DFT results

formula & symmetry & theory & remark & highest Γ-point phonon frequency [cm^-1] \\
\hline
Co4 Ir3 Ni1 & C222 & PET-OMat-S (machine-learned potential) & without LO-TO splitting & 241 \\